{"compound": "initially bare Cu2O(111), after adsorbing 9.7 HCl per nm²", "system": "1.24 nm² cell", "method": "r2SCAN+rVV10", "remark": "a rebuilt layer, which a real surface needn't reach; from a provisional projection", "mean ICOHP of the intact back bonds to Cu before the modification (surface O bonded to 1 H of the added atoms) [eV]": -2.93, "mean ICOHP of the intact back bonds to Cu after the modification (surface O bonded to 1 H of the added atoms) [eV]": -2.52}